Task: estimate the PBEsol ΔSCF on r²SCAN geometries result for an O atom (bonded to 1 Ti at 1.79 Å and 1 Hf at 1.99 Å with an angle of 148°; bonded to the added Ti; 4.2 Å into the monoclinic HfO2(010) from the electrode's outer plane) at Ti on Hf's site (3.3 Å into the monoclinic HfO2(010) from the electrode's outer plane) in a stack of monoclinic HfO2(010) between TiN(001) electrodes (remark: atoms' shifts narrowly missed their lab check; one small model of the interface; the stack has a lower, rebuilt form; includes a wider rearrangement of the stack).
Answer: core-level O 1s binding-energy shift (relative to the same atom without the defect) 0.21 eV, initial-state part of the O 1s shift (relative to the same atom without the defect) 0.72 eV and final-state (screening) part of the O 1s shift (relative to the same atom without the defect) -0.51 eV

Q: What does r²SCAN ΔSCF give for interstitial B in monoclinic HfO2 [P21/c] (charge +1, atom: O with 1 B at 1.41 Å and 3 Hf at 2.15 to 2.30 Å, 1.4 Å from the defect) (remark: such values missed their lab check)?
A: The core-level O 1s binding-energy shift (relative to the same site in the perfect crystal) is 2.06 eV, the core-level O 1s binding-energy shift (relative to the mean over O's sites in the perfect crystal) is 1.82 eV, the initial-state part of the O 1s shift (relative to the same site in the perfect crystal) is 1.72 eV and the final-state (screening) part of the O 1s shift (relative to the same site in the perfect crystal) is 0.34 eV.

Q: What does r²SCAN ΔSCF give for Al on Zn's site next to a vacancy of In in InGaZnO4 [P2/m] (Ga and Zn ordered in rows, charge -2, on the In site with 6 O at 2.15 to 2.21 Å, atom: O with 1 Al at 1.75 Å and 2 In at 2.11 Å, 1.7 Å from the defect) (remark: such values missed their lab check)?
A: The core-level O 1s binding-energy shift (relative to the same site in the perfect crystal) is -0.99 eV, the core-level O 1s binding-energy shift (relative to the mean over O's sites in the perfect crystal) is -1.23 eV, the initial-state part of the O 1s shift (relative to the same site in the perfect crystal) is -1.46 eV and the final-state (screening) part of the O 1s shift (relative to the same site in the perfect crystal) is 0.47 eV.

Task: estimate the LAK ΔSCF on r²SCAN geometries result for an O atom (of a hydroxyl; neighbours Zn at 2.09 Å (which has 4 O), In at 2.19 Å (6 O), In at 2.20 Å (6 O); H at 0.998 Å; 1.0 Å from the defect) at interstitial H (charge +1; as a hydroxyl; nearest metals In at 2.6 Å, Zn at 2.7 Å, In at 2.7 Å, In at 2.7 Å and In at 2.8 Å) in amorphous mixed oxide of indium, gallium and zinc in the atomic proportions 2:1:2 (remark: a learned potential made the glass; without the cell's charged background, about 0.2 eV higher per unit of positive charge).
Answer: core-level O 1s binding-energy shift (relative to its element's mean in the defect-free film) 1.24 eV

Q: What does PBEsol ΔSCF on HSE06 geometries give for an O atom (bonded to 1 Ga at 1.88 Å, 2 Zn at 1.95 to 2.05 Å and 1 In at 2.31 Å; 5.3 Å from the defect's centre; 6.9 Å into the amorphous In3GaZn2O8 from the interface) at an O vacancy with added 2 F (charge 0; 6.6 Å into the amorphous In3GaZn2O8 from the interface) in a stack of amorphous Al2O3 on amorphous In3GaZn2O8 (remark: atoms' shifts narrowly missed their lab check; one small model of the interface; includes a wider rearrangement of the stack)?
A: The core-level O 1s binding-energy shift (relative to the mean line inside the amorphous In3GaZn2O8 without the defect) is 1.09 eV, the initial-state part of the O 1s shift (relative to the mean line inside the amorphous In3GaZn2O8 without the defect) is 0.97 eV and the final-state (screening) part of the O 1s shift (relative to the mean line inside the amorphous In3GaZn2O8 without the defect) is 0.12 eV.

Q: What does HSE06 ΔSCF on r²SCAN geometries give for an O atom (neighbours Ga at 1.88 Å (which has 5 O), In at 2.04 Å (5 O), In at 2.18 Å (4 O); 3.87 Å from the defect) at an O vacancy holding one H (charge -1; as H on metal; the missing O was bonded to 1 In, 1 Ga and 2 Zn; nearest metals In at 1.7 Å, In at 2.1 Å, Zn at 2.2 Å, Ga at 2.7 Å and Zn at 3.2 Å) in amorphous mixed oxide of indium, gallium and zinc in the atomic proportions 1:1:2 (remark: not checked against measurements; a learned potential made the glass; metals trap two of the electrons, and in HSE06 such forms are almost never as stable as charge +1; includes a lasting rearrangement of the glass; without the cell's charged background, about 0.2 eV higher per unit of positive charge)?
A: The core-level O 1s binding-energy shift (relative to its element's mean in the defect-free film) is -0.45 eV.

Q: What does r²SCAN ΔSCF on r²SCAN+rVV10 geometries give for an O atom (in OH; bonded to H, and to 3 Ru of the surface) of the adsorbed product of the step H2O → OH* + H* (H2O dissociates at a bond to H) on clean Ru(0001) surface (adsorbate coverage of 0.99 per nm²) (remark: not checked against measurements; the product may have lower forms)?
A: The core-level O 1s binding-energy shift (relative to O bonded to 2 H in gaseous H2O, after adding the adsorbate-free surface's work function) is -3.42 eV, the initial-state part of the O 1s shift (relative to O bonded to 2 H in gaseous H2O, after adding the adsorbate-free surface's work function) is 1.79 eV and the final-state (screening) part of the O 1s shift (relative to O bonded to 2 H in gaseous H2O, after adding the adsorbate-free surface's work function) is -5.21 eV.

Task: estimate the RPBE ΔSCF on r²SCAN+rVV10 geometries result for an O atom (bonded to H and C, and to 2 Mo of the surface) of intact adsorbed EtOH on p(2×1)-O/Mo(110) (0.5 ML, threefold hollow) (adsorbate coverage of 0.89 per nm²) (remark: not checked against measurements).
Answer: core-level O 1s binding-energy shift (relative to O bonded to H and C in gaseous EtOH, after adding the adsorbate-free surface's work function) 0.00 eV